Computed values

HSE06 on r2SCAN geometries gives a Ga atom (bonded to 5 O; 2.46 Å from the defect) at interstitial H (charge -1; as a hydroxyl; nearest metals Ga at 2.4 Å, Ga at 2.5 Å, Zn at 2.8 Å, Ga at 2.9 Å and Ga at 3.1 Å) in amorphous-phase InGaZnO4 (remark: such values missed their lab check; a learned potential made the glass; metals trap two of the electrons, and in HSE06 such forms are almost never as stable as charge +1) a quadrupole interaction constant C_Q of the ⁷¹Ga nucleus of -18.9 MHz.